ordered Hf0.25Zr0.25Ti0.5O2 (Imm2) by LAK (remark: doubtful: it includes the strain energy of another functional's geometry) -> formation energy -3.60 eV per atom
ordered In0.75Ga0.25Te0.5Se0.5 (Cm), ultrathin sheet, 1 layer by PET-OMat-S+D3(BJ) (machine-learned potential) -> formation energy -0.31 eV per atom